compound, symmetry, case, method, result
epsilon-Cu3Sn, Pmmn, "-3.6% biaxial strain in the (010) plane, other dimensions held", DFT-r2SCAN, lowest optical-branch frequency at the BZ center (negative for an imaginary mode) 107.1 cm^-1
ordered Sc₀.₈In₀.₂N, "I4/m, #87", -, DFT-r2SCAN, C13 123.0 GPa; C33 374.3 GPa; C44 163.2 GPa; VRH Poisson's ratio 0.214; polycrystalline longitudinal elastic wave velocity v_l 8.793 km/s; polycrystalline transverse sound velocity 5.303 km/s